Relaxed structures from a DFT study of an adlayer of atomic I on Al-terminated D023-ZrAl3(110)

They can include metastable forms and reference structures, such as a clean host or a free molecule. Learned potentials proposed many of the starting structures, and made any amorphous part.

A slab (Al66I4Zr18), relaxed in rev-vdW-DF2 with the first 48 atoms held:
88
Lattice="12.1265 0 0 -0.2084 12.1247 0 0 0 25" pbc="T T F"
Al 6.063 0 6
Al 0.993 1.01 6
Al 8.05 2.021 6
Al 2.979 3.031 6
Al 10.036 4.042 6
Al 4.966 5.052 6
Al -0.104 6.062 6
Al 6.952 7.073 6
Al 1.882 8.083 6
Al 8.938 9.094 6
Al 3.869 10.104 6
Al 10.925 11.114 6
Al 3.529 0.505 7.417
Zr 10.662 1.439 7.417
Zr 5.437 2.602 7.417
Al 0.444 3.537 7.417
Al 7.502 4.546 7.417
Zr 2.508 5.481 7.417
Zr 9.41 6.644 7.417
Al 4.416 7.579 7.417
Al 11.474 8.588 7.417
Zr 6.481 9.523 7.417
Zr 1.256 10.685 7.417
Al 8.389 11.62 7.417
Al 6.063 0 8.834
Al 0.993 1.01 8.834
Al 8.05 2.021 8.834
Al 2.979 3.031 8.834
Al 10.036 4.042 8.834
Al 4.966 5.052 8.834
Al -0.104 6.062 8.834
Al 6.952 7.073 8.834
Al 1.882 8.083 8.834
Al 8.938 9.094 8.834
Al 3.869 10.104 8.834
Al 10.925 11.114 8.834
Zr 3.451 0.581 10.25
Al 10.584 1.516 10.25
Al 5.515 2.525 10.25
Zr 0.522 3.46 10.25
Zr 7.423 4.623 10.25
Al 2.43 5.558 10.25
Al 9.488 6.567 10.25
Zr 4.495 7.502 10.25
Zr 11.396 8.665 10.25
Al 6.403 9.599 10.25
Al 1.334 10.608 10.25
Zr 8.467 11.543 10.25
Al 6.074 0.002 11.596
Al 8.048 2.01 11.596
Al 10.053 4.044 11.597
Al -0.094 6.083 11.586
Al 1.862 8.072 11.586
Al 3.866 10.086 11.597
Al 1.003 1.028 11.693
Al 2.97 3.037 11.701
Al 4.96 5.061 11.701
Al 6.935 7.063 11.693
Al 8.954 9.109 11.724
Al 10.909 11.098 11.724
Zr 10.653 1.437 13.036
Zr 5.443 2.597 13.005
Zr 9.398 6.638 13.039
Zr 6.483 9.532 13.036
Zr 1.261 10.697 13.039
Zr 2.489 5.5 13.121
Al 3.452 0.59 13.364
Al 0.522 3.431 13.361
Al 7.415 4.622 13.364
Al 4.524 7.503 13.361
Al 11.454 8.607 13.373
Al 8.413 11.597 13.356
Al 9.996 4.007 14.247
Al 11.874 5.956 14.229
Al 1.985 8.233 14.229
Al 3.902 10.145 14.247
Al 8.069 2.046 14.322
Al 5.83 12.105 14.322
Al 8.971 9.136 14.54
Al 10.883 11.081 14.54
Al 0.924 0.944 14.579
Al 3.053 3.029 14.559
Al 4.97 4.979 14.559
Al 7.017 7.143 14.579
I 1.611 6.362 16.249
I 6.95 1.115 16.721
I 1.979 2.051 16.899
I 5.929 6.069 16.899

A slab (Al66I6Zr18), relaxed in rev-vdW-DF2 with the first 48 atoms held:
90
Lattice="12.1265 0 0 -0.2084 12.1247 0 0 0 25" pbc="T T F"
Al 6.063 0 6
Al 0.993 1.01 6
Al 8.05 2.021 6
Al 2.979 3.031 6
Al 10.036 4.042 6
Al 4.966 5.052 6
Al -0.104 6.062 6
Al 6.952 7.073 6
Al 1.882 8.083 6
Al 8.938 9.094 6
Al 3.869 10.104 6
Al 10.925 11.114 6
Al 3.529 0.505 7.417
Zr 10.662 1.439 7.417
Zr 5.437 2.602 7.417
Al 0.444 3.537 7.417
Al 7.502 4.546 7.417
Zr 2.508 5.481 7.417
Zr 9.41 6.644 7.417
Al 4.416 7.579 7.417
Al 11.474 8.588 7.417
Zr 6.481 9.523 7.417
Zr 1.256 10.685 7.417
Al 8.389 11.62 7.417
Al 6.063 0 8.834
Al 0.993 1.01 8.834
Al 8.05 2.021 8.834
Al 2.979 3.031 8.834
Al 10.036 4.042 8.834
Al 4.966 5.052 8.834
Al -0.104 6.062 8.834
Al 6.952 7.073 8.834
Al 1.882 8.083 8.834
Al 8.938 9.094 8.834
Al 3.869 10.104 8.834
Al 10.925 11.114 8.834
Zr 3.451 0.581 10.25
Al 10.584 1.516 10.25
Al 5.515 2.525 10.25
Zr 0.522 3.46 10.25
Zr 7.423 4.623 10.25
Al 2.43 5.558 10.25
Al 9.488 6.567 10.25
Zr 4.495 7.502 10.25
Zr 11.396 8.665 10.25
Al 6.403 9.599 10.25
Al 1.334 10.608 10.25
Zr 8.467 11.543 10.25
Al 6.06 0 11.595
Al 8.057 2.046 11.584
Al 10.011 4.034 11.584
Al -0.104 6.065 11.594
Al 1.869 8.082 11.594
Al 3.869 10.117 11.594
Al 0.991 1.023 11.703
Al 2.964 3.023 11.697
Al 4.975 5.061 11.693
Al 6.943 7.064 11.693
Al 8.946 9.109 11.697
Al 10.912 11.116 11.703
Zr 5.432 2.595 13.025
Zr 2.516 5.487 13.015
Zr 9.417 6.649 13.025
Zr 6.476 9.514 13.015
Zr 1.264 10.677 13.022
Zr 10.651 1.45 13.12
Al 3.48 0.552 13.32
Al 7.452 4.595 13.33
Al 11.426 8.635 13.32
Al 0.553 3.465 13.373
Al 4.5 7.496 13.395
Al 8.463 11.512 13.373
Al 7.914 1.947 14.226
Al 10.107 4.179 14.226
Al 6.045 -0.001 14.313
Al -0.104 6.081 14.312
Al 1.905 8.124 14.313
Al 3.828 10.08 14.313
Al 1.016 0.928 14.559
Al 3.039 3.069 14.564
Al 4.936 4.998 14.566
Al 7.006 7.104 14.566
Al 8.902 9.033 14.564
Al 11.008 11.092 14.559
I 9.754 2.332 16.257
I 1.023 6.962 16.706
I 4.975 10.983 16.706
I 1.942 2.047 16.892
I 5.973 6.049 16.897
I 9.905 10.148 16.892

A slab (Al66I6Zr18), relaxed in rev-vdW-DF2 with the first 48 atoms held:
90
Lattice="12.1265 0 0 -0.2084 12.1247 0 0 0 25" pbc="T T F"
Al 6.063 0 6
Al 0.993 1.01 6
Al 8.05 2.021 6
Al 2.979 3.031 6
Al 10.036 4.042 6
Al 4.966 5.052 6
Al -0.104 6.062 6
Al 6.952 7.073 6
Al 1.882 8.083 6
Al 8.938 9.094 6
Al 3.869 10.104 6
Al 10.925 11.114 6
Al 3.529 0.505 7.417
Zr 10.662 1.439 7.417
Zr 5.437 2.602 7.417
Al 0.444 3.537 7.417
Al 7.502 4.546 7.417
Zr 2.508 5.481 7.417
Zr 9.41 6.644 7.417
Al 4.416 7.579 7.417
Al 11.474 8.588 7.417
Zr 6.481 9.523 7.417
Zr 1.256 10.685 7.417
Al 8.389 11.62 7.417
Al 6.063 0 8.834
Al 0.993 1.01 8.834
Al 8.05 2.021 8.834
Al 2.979 3.031 8.834
Al 10.036 4.042 8.834
Al 4.966 5.052 8.834
Al -0.104 6.062 8.834
Al 6.952 7.073 8.834
Al 1.882 8.083 8.834
Al 8.938 9.094 8.834
Al 3.869 10.104 8.834
Al 10.925 11.114 8.834
Zr 3.451 0.581 10.25
Al 10.584 1.516 10.25
Al 5.515 2.525 10.25
Zr 0.522 3.46 10.25
Zr 7.423 4.623 10.25
Al 2.43 5.558 10.25
Al 9.488 6.567 10.25
Zr 4.495 7.502 10.25
Zr 11.396 8.665 10.25
Al 6.403 9.599 10.25
Al 1.334 10.608 10.25
Zr 8.467 11.543 10.25
Al 8.057 2.029 11.58
Al 10.013 4.034 11.58
Al -0.105 6.065 11.593
Al 1.88 8.084 11.593
Al 3.876 10.127 11.58
Al 5.846 12.118 11.58
Al 0.991 1.023 11.696
Al 2.964 3.023 11.693
Al 4.974 5.068 11.693
Al 6.939 7.075 11.696
Al 8.936 9.115 11.7
Al 10.903 11.117 11.7
Zr 5.434 2.605 13.027
Zr 2.507 5.482 13.013
Zr 9.417 6.648 13.023
Zr 1.252 10.678 13.023
Zr 10.658 1.456 13.108
Zr 6.464 9.527 13.107
Al 3.477 0.554 13.326
Al 7.451 4.597 13.326
Al 11.425 8.637 13.313
Al 0.547 3.466 13.379
Al 4.49 7.476 13.379
Al 8.479 11.532 13.352
Al 6.084 0.093 14.228
Al 7.957 1.999 14.228
Al 10.096 4.167 14.228
Al 3.744 10.042 14.228
Al 12.011 6.073 14.312
Al 1.871 8.094 14.312
Al 1.009 0.939 14.556
Al 3.033 3.068 14.562
Al 4.929 4.998 14.562
Al 7.024 7.059 14.556
Al 8.948 9.02 14.552
Al 10.999 11.107 14.552
I 9.724 2.376 16.323
I 5.528 10.445 16.324
I 1.002 6.962 16.721
I 1.973 2.009 16.9
I 5.97 6.077 16.9
I 9.876 10.159 16.889

A slab (Al66I6Zr18), relaxed in rev-vdW-DF2 with the first 48 atoms held:
90
Lattice="12.1265 0 0 -0.2084 12.1247 0 0 0 25" pbc="T T F"
Al 6.063 0 6
Al 0.993 1.01 6
Al 8.05 2.021 6
Al 2.979 3.031 6
Al 10.036 4.042 6
Al 4.966 5.052 6
Al -0.104 6.062 6
Al 6.952 7.073 6
Al 1.882 8.083 6
Al 8.938 9.094 6
Al 3.869 10.104 6
Al 10.925 11.114 6
Al 3.529 0.505 7.417
Zr 10.662 1.439 7.417
Zr 5.437 2.602 7.417
Al 0.444 3.537 7.417
Al 7.502 4.546 7.417
Zr 2.508 5.481 7.417
Zr 9.41 6.644 7.417
Al 4.416 7.579 7.417
Al 11.474 8.588 7.417
Zr 6.481 9.523 7.417
Zr 1.256 10.685 7.417
Al 8.389 11.62 7.417
Al 6.063 0 8.834
Al 0.993 1.01 8.834
Al 8.05 2.021 8.834
Al 2.979 3.031 8.834
Al 10.036 4.042 8.834
Al 4.966 5.052 8.834
Al -0.104 6.062 8.834
Al 6.952 7.073 8.834
Al 1.882 8.083 8.834
Al 8.938 9.094 8.834
Al 3.869 10.104 8.834
Al 10.925 11.114 8.834
Zr 3.451 0.581 10.25
Al 10.584 1.516 10.25
Al 5.515 2.525 10.25
Zr 0.522 3.46 10.25
Zr 7.423 4.623 10.25
Al 2.43 5.558 10.25
Al 9.488 6.567 10.25
Zr 4.495 7.502 10.25
Zr 11.396 8.665 10.25
Al 6.403 9.599 10.25
Al 1.334 10.608 10.25
Zr 8.467 11.543 10.25
Al 8.051 2.035 11.595
Al 10.021 4.04 11.595
Al -0.103 6.076 11.595
Al 1.868 8.082 11.595
Al 3.869 10.118 11.595
Al 5.841 12.123 11.595
Al 1 1.02 11.698
Al 2.97 3.024 11.698
Al 4.973 5.062 11.698
Al 6.943 7.066 11.698
Al 8.945 9.103 11.698
Al 10.915 11.107 11.698
Zr 10.664 1.438 13.027
Zr 5.442 2.597 13.024
Zr 2.51 5.479 13.026
Zr 9.415 6.638 13.024
Zr 6.483 9.521 13.026
Zr 1.262 10.68 13.024
Al 3.479 0.554 13.327
Al 7.451 4.596 13.327
Al 11.424 8.637 13.327
Al 0.528 3.455 13.39
Al 4.5 7.496 13.391
Al 8.473 11.537 13.39
Al 6.081 0.045 14.305
Al 8.004 2.001 14.304
Al 10.055 4.088 14.304
Al 11.978 6.044 14.305
Al 1.9 8.128 14.305
Al 3.823 10.085 14.304
Al 0.966 0.947 14.57
Al 3.042 3.06 14.57
Al 4.938 4.989 14.57
Al 7.015 7.101 14.57
Al 8.911 9.03 14.57
Al 10.988 11.142 14.569
I 9.222 2.855 16.661
I 1.063 6.902 16.665
I 5.039 10.94 16.663
I 1.971 2.035 16.891
I 5.945 6.076 16.891
I 9.916 10.12 16.891

A slab (Al66I6Zr18), relaxed in rev-vdW-DF2 with the first 48 atoms held:
90
Lattice="12.1265 0 0 -0.2084 12.1247 0 0 0 25" pbc="T T F"
Al 6.063 0 6
Al 0.993 1.01 6
Al 8.05 2.021 6
Al 2.979 3.031 6
Al 10.036 4.042 6
Al 4.966 5.052 6
Al -0.104 6.062 6
Al 6.952 7.073 6
Al 1.882 8.083 6
Al 8.938 9.094 6
Al 3.869 10.104 6
Al 10.925 11.114 6
Al 3.529 0.505 7.417
Zr 10.662 1.439 7.417
Zr 5.437 2.602 7.417
Al 0.444 3.537 7.417
Al 7.502 4.546 7.417
Zr 2.508 5.481 7.417
Zr 9.41 6.644 7.417
Al 4.416 7.579 7.417
Al 11.474 8.588 7.417
Zr 6.481 9.523 7.417
Zr 1.256 10.685 7.417
Al 8.389 11.62 7.417
Al 6.063 0 8.834
Al 0.993 1.01 8.834
Al 8.05 2.021 8.834
Al 2.979 3.031 8.834
Al 10.036 4.042 8.834
Al 4.966 5.052 8.834
Al -0.104 6.062 8.834
Al 6.952 7.073 8.834
Al 1.882 8.083 8.834
Al 8.938 9.094 8.834
Al 3.869 10.104 8.834
Al 10.925 11.114 8.834
Zr 3.451 0.581 10.25
Al 10.584 1.516 10.25
Al 5.515 2.525 10.25
Zr 0.522 3.46 10.25
Zr 7.423 4.623 10.25
Al 2.43 5.558 10.25
Al 9.488 6.567 10.25
Zr 4.495 7.502 10.25
Zr 11.396 8.665 10.25
Al 6.403 9.599 10.25
Al 1.334 10.608 10.25
Zr 8.467 11.543 10.25
Al 8.049 2.023 11.595
Al 10.023 4.041 11.594
Al -0.103 6.076 11.594
Al 1.88 8.083 11.595
Al 3.877 10.128 11.583
Al 5.831 12.116 11.583
Al 1.002 1.02 11.693
Al 2.97 3.022 11.693
Al 4.973 5.067 11.697
Al 6.939 7.074 11.701
Al 8.937 9.107 11.701
Al 10.91 11.107 11.697
Zr 10.67 1.445 13.016
Zr 5.444 2.608 13.025
Zr 2.502 5.473 13.016
Zr 9.417 6.637 13.023
Zr 1.25 10.678 13.025
Zr 6.471 9.532 13.12
Al 3.48 0.552 13.333
Al 7.452 4.594 13.32
Al 11.426 8.637 13.32
Al 0.527 3.455 13.397
Al 4.49 7.471 13.371
Al 8.498 11.548 13.371
Al 6.136 0.135 14.223
Al 3.734 10.029 14.223
Al 8.051 2.04 14.312
Al 10.058 4.083 14.312
Al 11.981 6.039 14.312
Al 1.863 8.081 14.312
Al 0.963 0.956 14.567
Al 3.034 3.063 14.567
Al 4.929 4.993 14.564
Al 7.035 7.05 14.558
Al 8.963 9.011 14.558
Al 10.983 11.153 14.564
I 5.578 10.409 16.25
I 9.179 2.92 16.705
I 1.003 6.936 16.705
I 2.007 2 16.897
I 5.935 6.113 16.892
I 9.881 10.128 16.892

A slab (Al66I7Zr18), relaxed in rev-vdW-DF2 with the first 48 atoms held:
91
Lattice="12.1265 0 0 -0.2084 12.1247 0 0 0 25" pbc="T T F"
Al 6.063 0 6
Al 0.993 1.01 6
Al 8.05 2.021 6
Al 2.979 3.031 6
Al 10.036 4.042 6
Al 4.966 5.052 6
Al -0.104 6.062 6
Al 6.952 7.073 6
Al 1.882 8.083 6
Al 8.938 9.094 6
Al 3.869 10.104 6
Al 10.925 11.114 6
Al 3.529 0.505 7.417
Zr 10.662 1.439 7.417
Zr 5.437 2.602 7.417
Al 0.444 3.537 7.417
Al 7.502 4.546 7.417
Zr 2.508 5.481 7.417
Zr 9.41 6.644 7.417
Al 4.416 7.579 7.417
Al 11.474 8.588 7.417
Zr 6.481 9.523 7.417
Zr 1.256 10.685 7.417
Al 8.389 11.62 7.417
Al 6.063 0 8.834
Al 0.993 1.01 8.834
Al 8.05 2.021 8.834
Al 2.979 3.031 8.834
Al 10.036 4.042 8.834
Al 4.966 5.052 8.834
Al -0.104 6.062 8.834
Al 6.952 7.073 8.834
Al 1.882 8.083 8.834
Al 8.938 9.094 8.834
Al 3.869 10.104 8.834
Al 10.925 11.114 8.834
Zr 3.451 0.581 10.25
Al 10.584 1.516 10.25
Al 5.515 2.525 10.25
Zr 0.522 3.46 10.25
Zr 7.423 4.623 10.25
Al 2.43 5.558 10.25
Al 9.488 6.567 10.25
Zr 4.495 7.502 10.25
Zr 11.396 8.665 10.25
Al 6.403 9.599 10.25
Al 1.334 10.608 10.25
Zr 8.467 11.543 10.25
Al 10.062 4.05 11.566
Al 12.014 6.036 11.566
Al 3.877 10.13 11.566
Al 5.829 12.116 11.566
Al 1.005 1.022 11.686
Al 8.049 2.021 11.656
Al 2.968 3.019 11.686
Al 4.983 5.069 11.699
Al 6.949 7.069 11.708
Al 1.882 8.083 11.656
Al 8.942 9.097 11.708
Al 10.908 11.097 11.699
Zr 10.674 1.437 13.016
Zr 5.425 2.604 13.016
Zr 2.511 5.469 13.016
Zr 1.253 10.697 13.016
Zr 9.43 6.623 13.111
Zr 6.461 9.542 13.11
Al 3.459 0.573 13.327
Al 0.513 3.469 13.326
Al 7.409 4.591 13.356
Al 4.463 7.487 13.356
Al 11.428 8.679 13.356
Al 8.481 11.575 13.356
Al 6.132 0.147 14.191
Al 9.965 3.891 14.191
Al 0.044 6.135 14.191
Al 3.721 10.032 14.191
Al 8.049 2.02 14.486
Al 6.967 7.087 14.543
Al 1.882 8.084 14.486
Al 8.924 9.078 14.543
Al 0.947 0.964 14.572
Al 3.025 3.078 14.572
Al 4.922 5.007 14.572
Al 10.969 11.159 14.572
I 10.352 5.716 16.193
I 5.539 10.447 16.194
I 1.985 2.021 16.878
I 6.003 6.109 16.881
I 9.885 10.059 16.881
I 8.048 2.02 17.092
I 1.883 8.083 17.092

A slab (Al66I7Zr18), relaxed in rev-vdW-DF2 with the first 48 atoms held:
91
Lattice="12.1265 0 0 -0.2084 12.1247 0 0 0 25" pbc="T T F"
Al 6.063 0 6
Al 0.993 1.01 6
Al 8.05 2.021 6
Al 2.979 3.031 6
Al 10.036 4.042 6
Al 4.966 5.052 6
Al -0.104 6.062 6
Al 6.952 7.073 6
Al 1.882 8.083 6
Al 8.938 9.094 6
Al 3.869 10.104 6
Al 10.925 11.114 6
Al 3.529 0.505 7.417
Zr 10.662 1.439 7.417
Zr 5.437 2.602 7.417
Al 0.444 3.537 7.417
Al 7.502 4.546 7.417
Zr 2.508 5.481 7.417
Zr 9.41 6.644 7.417
Al 4.416 7.579 7.417
Al 11.474 8.588 7.417
Zr 6.481 9.523 7.417
Zr 1.256 10.685 7.417
Al 8.389 11.62 7.417
Al 6.063 0 8.834
Al 0.993 1.01 8.834
Al 8.05 2.021 8.834
Al 2.979 3.031 8.834
Al 10.036 4.042 8.834
Al 4.966 5.052 8.834
Al -0.104 6.062 8.834
Al 6.952 7.073 8.834
Al 1.882 8.083 8.834
Al 8.938 9.094 8.834
Al 3.869 10.104 8.834
Al 10.925 11.114 8.834
Zr 3.451 0.581 10.25
Al 10.584 1.516 10.25
Al 5.515 2.525 10.25
Zr 0.522 3.46 10.25
Zr 7.423 4.623 10.25
Al 2.43 5.558 10.25
Al 9.488 6.567 10.25
Zr 4.495 7.502 10.25
Zr 11.396 8.665 10.25
Al 6.403 9.599 10.25
Al 1.334 10.608 10.25
Zr 8.467 11.543 10.25
Al 10.038 4.045 11.544
Al 8.062 2.03 11.598
Al 12.007 6.033 11.572
Al 3.878 10.131 11.562
Al 5.847 12.121 11.578
Al 0.99 1.026 11.693
Al 2.962 3.018 11.691
Al 4.98 5.072 11.696
Al 6.949 7.075 11.698
Al 1.882 8.084 11.653
Al 8.937 9.105 11.698
Al 10.907 11.109 11.696
Zr 5.426 2.607 13.026
Zr 2.51 5.476 13.02
Zr 1.26 10.693 13.014
Zr 10.66 1.434 13.119
Zr 9.425 6.644 13.103
Zr 6.455 9.532 13.099
Al 3.477 0.567 13.32
Al 7.42 4.606 13.344
Al 11.439 8.661 13.322
Al 8.463 11.546 13.313
Al 0.521 3.471 13.355
Al 4.456 7.492 13.364
Al 6.091 0.111 14.22
Al 10.004 4.016 14.183
Al 0.036 6.128 14.202
Al 3.736 10.049 14.2
Al 7.955 2.013 14.257
Al 6.953 7.09 14.536
Al 1.885 8.086 14.481
Al 8.915 9.093 14.524
Al 11.003 11.08 14.547
Al 1.021 0.934 14.556
Al 3.025 3.076 14.565
Al 4.915 5.014 14.566
I 10.34 5.941 16.221
I 9.707 1.958 16.343
I 5.511 10.474 16.289
I 1.949 2.024 16.891
I 6.046 6.06 16.892
I 9.911 10.041 16.881
I 1.916 8.09 17.091

A slab (Al66I7Zr18), relaxed in rev-vdW-DF2 with the first 48 atoms held:
91
Lattice="12.1265 0 0 -0.2084 12.1247 0 0 0 25" pbc="T T F"
Al 6.063 0 6
Al 0.993 1.01 6
Al 8.05 2.021 6
Al 2.979 3.031 6
Al 10.036 4.042 6
Al 4.966 5.052 6
Al -0.104 6.062 6
Al 6.952 7.073 6
Al 1.882 8.083 6
Al 8.938 9.094 6
Al 3.869 10.104 6
Al 10.925 11.114 6
Al 3.529 0.505 7.417
Zr 10.662 1.439 7.417
Zr 5.437 2.602 7.417
Al 0.444 3.537 7.417
Al 7.502 4.546 7.417
Zr 2.508 5.481 7.417
Zr 9.41 6.644 7.417
Al 4.416 7.579 7.417
Al 11.474 8.588 7.417
Zr 6.481 9.523 7.417
Zr 1.256 10.685 7.417
Al 8.389 11.62 7.417
Al 6.063 0 8.834
Al 0.993 1.01 8.834
Al 8.05 2.021 8.834
Al 2.979 3.031 8.834
Al 10.036 4.042 8.834
Al 4.966 5.052 8.834
Al -0.104 6.062 8.834
Al 6.952 7.073 8.834
Al 1.882 8.083 8.834
Al 8.938 9.094 8.834
Al 3.869 10.104 8.834
Al 10.925 11.114 8.834
Zr 3.451 0.581 10.25
Al 10.584 1.516 10.25
Al 5.515 2.525 10.25
Zr 0.522 3.46 10.25
Zr 7.423 4.623 10.25
Al 2.43 5.558 10.25
Al 9.488 6.567 10.25
Zr 4.495 7.502 10.25
Zr 11.396 8.665 10.25
Al 6.403 9.599 10.25
Al 1.334 10.608 10.25
Zr 8.467 11.543 10.25
Al 10.039 4.045 11.549
Al 6.06 0.004 11.593
Al 8.064 2.047 11.598
Al 12.005 6.031 11.579
Al 3.872 10.122 11.579
Al 0.992 1.026 11.699
Al 2.962 3.02 11.694
Al 4.979 5.066 11.694
Al 6.951 7.063 11.698
Al 1.871 8.08 11.652
Al 8.948 9.099 11.698
Al 10.917 11.109 11.696
Zr 5.424 2.601 13.024
Zr 2.518 5.482 13.02
Zr 6.466 9.521 13.004
Zr 1.273 10.692 13.017
Zr 10.654 1.426 13.123
Zr 9.424 6.646 13.105
Al 3.48 0.568 13.317
Al 0.518 3.476 13.349
Al 11.44 8.659 13.324
Al 8.444 11.533 13.327
Al 7.418 4.607 13.354
Al 4.459 7.521 13.375
Al 7.919 1.968 14.249
Al 9.997 4.012 14.185
Al 0.052 6.144 14.212
Al 6.051 0.02 14.305
Al 3.83 10.101 14.287
Al 6.934 7.144 14.549
Al 1.914 8.118 14.48
Al 8.863 9.107 14.537
Al 1.027 0.927 14.558
Al 3.027 3.078 14.566
Al 4.917 5.018 14.57
Al 11.011 11.066 14.551
I 10.337 5.949 16.21
I 9.729 1.963 16.295
I 4.974 11.013 16.666
I 1.915 2.059 16.883
I 6.045 6.036 16.887
I 9.926 10.052 16.878
I 1.869 8.044 17.087

A slab (Al66I7Zr18), relaxed in rev-vdW-DF2 with the first 48 atoms held:
91
Lattice="12.1265 0 0 -0.2084 12.1247 0 0 0 25" pbc="T T F"
Al 6.063 0 6
Al 0.993 1.01 6
Al 8.05 2.021 6
Al 2.979 3.031 6
Al 10.036 4.042 6
Al 4.966 5.052 6
Al -0.104 6.062 6
Al 6.952 7.073 6
Al 1.882 8.083 6
Al 8.938 9.094 6
Al 3.869 10.104 6
Al 10.925 11.114 6
Al 3.529 0.505 7.417
Zr 10.662 1.439 7.417
Zr 5.437 2.602 7.417
Al 0.444 3.537 7.417
Al 7.502 4.546 7.417
Zr 2.508 5.481 7.417
Zr 9.41 6.644 7.417
Al 4.416 7.579 7.417
Al 11.474 8.588 7.417
Zr 6.481 9.523 7.417
Zr 1.256 10.685 7.417
Al 8.389 11.62 7.417
Al 6.063 0 8.834
Al 0.993 1.01 8.834
Al 8.05 2.021 8.834
Al 2.979 3.031 8.834
Al 10.036 4.042 8.834
Al 4.966 5.052 8.834
Al -0.104 6.062 8.834
Al 6.952 7.073 8.834
Al 1.882 8.083 8.834
Al 8.938 9.094 8.834
Al 3.869 10.104 8.834
Al 10.925 11.114 8.834
Zr 3.451 0.581 10.25
Al 10.584 1.516 10.25
Al 5.515 2.525 10.25
Zr 0.522 3.46 10.25
Zr 7.423 4.623 10.25
Al 2.43 5.558 10.25
Al 9.488 6.567 10.25
Zr 4.495 7.502 10.25
Zr 11.396 8.665 10.25
Al 6.403 9.599 10.25
Al 1.334 10.608 10.25
Zr 8.467 11.543 10.25
Al 10.039 4.046 11.549
Al 6.06 0.005 11.593
Al 8.064 2.047 11.598
Al 12.004 6.031 11.579
Al 3.872 10.122 11.578
Al 0.992 1.026 11.699
Al 2.962 3.02 11.694
Al 4.98 5.066 11.695
Al 6.952 7.063 11.698
Al 1.87 8.081 11.652
Al 8.948 9.099 11.698
Al 10.917 11.109 11.697
Zr 5.425 2.601 13.024
Zr 2.519 5.483 13.02
Zr 6.467 9.522 13.002
Zr 1.274 10.693 13.017
Zr 10.653 1.427 13.123
Zr 9.424 6.646 13.106
Al 3.481 0.569 13.318
Al 0.517 3.478 13.346
Al 11.441 8.66 13.324
Al 8.444 11.534 13.326
Al 7.418 4.608 13.354
Al 4.461 7.521 13.376
Al 7.919 1.968 14.248
Al 9.996 4.013 14.185
Al 0.054 6.146 14.213
Al 6.051 0.02 14.304
Al 3.832 10.102 14.288
Al 6.935 7.146 14.549
Al 1.917 8.121 14.48
Al 8.862 9.11 14.537
Al 1.027 0.93 14.557
Al 3.027 3.08 14.565
Al 4.917 5.019 14.57
Al 11.012 11.067 14.551
I 10.342 5.949 16.212
I 9.728 1.964 16.293
I 4.966 11.028 16.669
I 1.905 2.072 16.882
I 6.047 6.039 16.887
I 9.926 10.054 16.878
I 1.869 8.048 17.087

A slab (Al66I8Zr18), relaxed in rev-vdW-DF2 with the first 48 atoms held:
92
Lattice="12.1265 0 0 -0.2084 12.1247 0 0 0 25" pbc="T T F"
Al 6.063 0 6
Al 0.993 1.01 6
Al 8.05 2.021 6
Al 2.979 3.031 6
Al 10.036 4.042 6
Al 4.966 5.052 6
Al -0.104 6.062 6
Al 6.952 7.073 6
Al 1.882 8.083 6
Al 8.938 9.094 6
Al 3.869 10.104 6
Al 10.925 11.114 6
Al 3.529 0.505 7.417
Zr 10.662 1.439 7.417
Zr 5.437 2.602 7.417
Al 0.444 3.537 7.417
Al 7.502 4.546 7.417
Zr 2.508 5.481 7.417
Zr 9.41 6.644 7.417
Al 4.416 7.579 7.417
Al 11.474 8.588 7.417
Zr 6.481 9.523 7.417
Zr 1.256 10.685 7.417
Al 8.389 11.62 7.417
Al 6.063 0 8.834
Al 0.993 1.01 8.834
Al 8.05 2.021 8.834
Al 2.979 3.031 8.834
Al 10.036 4.042 8.834
Al 4.966 5.052 8.834
Al -0.104 6.062 8.834
Al 6.952 7.073 8.834
Al 1.882 8.083 8.834
Al 8.938 9.094 8.834
Al 3.869 10.104 8.834
Al 10.925 11.114 8.834
Zr 3.451 0.581 10.25
Al 10.584 1.516 10.25
Al 5.515 2.525 10.25
Zr 0.522 3.46 10.25
Zr 7.423 4.623 10.25
Al 2.43 5.558 10.25
Al 9.488 6.567 10.25
Zr 4.495 7.502 10.25
Zr 11.396 8.665 10.25
Al 6.403 9.599 10.25
Al 1.334 10.608 10.25
Zr 8.467 11.543 10.25
Al -0.105 6.08 11.543
Al 6.089 0.011 11.568
Al 8.04 2.007 11.557
Al 10.032 4.053 11.643
Al 1.847 8.075 11.572
Al 1.016 1.024 11.689
Al 2.98 3.024 11.702
Al 4.976 5.061 11.711
Al 6.959 7.055 11.712
Al 8.96 9.091 11.734
Al 3.861 10.102 11.654
Al 10.916 11.11 11.68
Zr 10.67 1.442 12.98
Zr 6.489 9.513 13.041
Zr 1.241 10.697 13.021
Zr 5.455 2.576 13.102
Zr 2.48 5.498 13.086
Zr 9.407 6.658 13.154
Al 8.408 11.651 13.224
Al 3.433 0.551 13.347
Al 0.519 3.428 13.329
Al 4.436 7.558 13.301
Al 11.398 8.696 13.339
Al 7.436 4.638 13.381
Al 8.194 2.106 14.189
Al 11.926 5.973 14.152
Al 1.917 8.222 14.205
Al 5.755 11.972 14.204
Al 10.089 3.982 14.445
Al 2.996 3.031 14.531
Al 4.918 5.012 14.523
Al 3.841 10.104 14.497
Al 0.958 0.974 14.552
Al 6.833 7.208 14.608
Al 10.936 11.201 14.556
Al 8.724 9.336 14.729
I 6.386 1.647 16.199
I 1.552 6.379 16.205
I 9.361 7.159 16.251
I 2.054 2.042 16.87
I 5.668 6.006 16.89
I 9.732 10.937 16.937
I 10.158 3.561 17.036
I 3.845 10.102 17.102
